Calculated properties

Crystal, System, Functional, Remark, Activation energy (Ea) relative to the adsorbed reactant state [eV]
CH₃C(O)₂CHC(CH₃)O* → acac* + O* on the Ru(101̄5) surface, acac: acetylacetonate, optB88-vdW//rev-vdW-DF2, the same calculation in rev-vdW-DF2 missed its lab check, 0.50